crystal, system, theory, remark, result
substitutional Y on the Ta site in amorphous Ta50N32O18, mean value over the sites sampled, PBEsol on r2SCAN geometries, not checked against measurements; a learned potential made the glass; sites were chosen for an easy hop of the host's atom, ΔE‡ for the hop into a neighboring Ta vacancy 0.49 eV
substitutional V on the Ta site in amorphous Ta50N32O18, mean value over the sites sampled, PBEsol on r2SCAN geometries, not checked against measurements; a learned potential made the glass; some hops end in hardly any well; sites were chosen for an easy hop of the host's atom, ΔE‡ for the hop into a neighboring Ta vacancy 1.33 eV
substitutional B on the Ta site in amorphous TaB2, mean value over the sites sampled, r2SCAN, not checked against measurements; a learned potential made the glass; sites were chosen for an easy hop of the host's atom, ΔE‡ for the hop into a neighboring Ta vacancy 0.95 eV
substitutional Bi on the Ta site in amorphous Ta75Si25, mean value over the sites sampled, r2SCAN, not checked against measurements; a learned potential made the glass; only 1 site gave a value; sites were chosen for an easy hop of the host's atom, "ΔE‡ for the hop into a neighboring Ta vacancy 0.18 eV; difference in vacancy-mediated diffusion activation energy from Ta self-diffusion, taken as barrier difference less vacancy binding energy -1.01 eV"
substitutional Ge on the Ta site in amorphous Ir45Ta55, mean value over the sites sampled, PBEsol on r2SCAN geometries, not checked against measurements; a learned potential made the glass; some hops end in hardly any well; only 2 sites gave a value; sites were chosen for an easy hop of the host's atom, ΔE‡ for the hop into a neighboring Ta vacancy 0.25 eV
substitutional Ge on the Ta site in amorphous TaC, mean value over the sites sampled, r2SCAN, not checked against measurements; a learned potential made the glass; sites were chosen for an easy hop of the host's atom, ΔE‡ for the hop into a neighboring Ta vacancy 0.38 eV
W on Ta's site in amorphous Ru50Ta50, mean over sites, PBEsol on r2SCAN geometries, not checked against measurements; a learned potential made the glass; only 1 site gave a value; sites were chosen for an easy hop of the host's atom, ΔE‡ for the hop into a neighboring Ta vacancy 1.13 eV
substitutional Be on the Ta site in amorphous Ta50C25N25, mean value over the sites sampled, RPBE on r2SCAN geometries, not checked against measurements; a learned potential made the glass; only 2 sites gave a value; sites were chosen for an easy hop of the host's atom, ΔE‡ for the hop into a neighboring Ta vacancy 0.44 eV